Computed values

crystal, case, theory, theoretical min. direct gap [eV], measured
aluminum nitride (AlN), "(10-10)-oriented surface, 8.1 Å thick film", HSE06@PBE, 3.923, "bulk AlN (wurtzite, P63mc): band gap 6.2 eV (298 K)"